First-principles data

When Cd₃S₂Se (space group Immm, #71) is calculated with MACE-MPA-0 (machine-learned potential), the volume is 21.8 Å³ per atom.
When N₅ScY₄ (space group I4/m, #87) (with the lattice vectors of ScIn₄N₅) is calculated with PET-MAD-S 1.6 (machine-learned potential), the lowest optical phonon at the zone centre (negative if imaginary) is 204.7 cm⁻¹.
We ran MACE-MPA-0 (machine-learned potential) on In4NSbPAs (space group Cm) and found that its shear modulus (Hill average) is 22.69 GPa, its Young's modulus (Hill average) is 60.63 GPa, its highest zone-centre vibration of the computed cell is 437.3 cm⁻¹, its energy of mixing from In4NP2As and In4NSb2As in the Cm structure is -14.41 meV/atom, its Poisson's ratio (Hill average) is 0.336 and its Vickers hardness (empirical estimate) is 3.427 GPa.
When ordered FrAuSe₀.₇₅S₀.₂₅ (space group Imm2, #44) (under 4.5 GPa) is calculated with DFT (r2SCAN), the longest distance from Se to its first shell of neighbours is 2.425 Å and the change in volume is -17.25 %.
When CuRhTi (space group C2/c, #15) is calculated with vdW-DF-C09 (remark: doubtful: it includes the strain energy of another functional's geometry), the formation energy is -0.48 eV per atom.
We ran DFT (PBEsol) on Ge₄NbTi (space group F222, #22) and found that its phonon-limited resistivity at 300 K is 19.8 μΩ cm.
We ran DFT-LDA on Hg₃PbTe₅Zn (space group R3m, #160) and found that its computed smallest direct gap is 0.227 eV.
We ran DFT (r2SCAN) on LaTi2Ga2 (space group I4/mmm) (on the lattice of LaSc2Ga2) and found that its resistivity times mean free path, ρλ (mean over directions) is 15.54 10⁻¹⁶ Ω m², its resistivity times mean free path, ρλ (in the basal plane) is 19.30 10⁻¹⁶ Ω m² and its resistivity times mean free path, ρλ (along c) is 11.20 10⁻¹⁶ Ω m².
We ran hybrid DFT (HSE06) on α′-Ag₃In (space group Pm3̄m, #221) (+2.25% [001]/[110] shear strain) and found that its lowest optical phonon at the zone centre (negative if imaginary) is 90.22 cm⁻¹.
When FeP (space group I4₁md, #109) is calculated with PBEsol+SOC, the magnetic moment is 0.56 μB per atom.
We ran DFT (PBEsol) on ScIr2Ga4 (space group R-3m) (remark: without LO-TO splitting) and found that its highest zone-center phonon is 279 cm⁻¹.
When Al₃C₄Nb₃Si₂ (space group P3̄m1, #164) is calculated with PET-OMat-S (machine-learned potential), the shear modulus (Hill average) is 65.36 GPa, the Young's modulus (Hill average) is 173.8 GPa, the elastic constant C11 is 308.2 GPa, the elastic constant C12 is 108.3 GPa, the elastic constant C13 is 107.2 GPa and the elastic constant C33 is 267.8 GPa.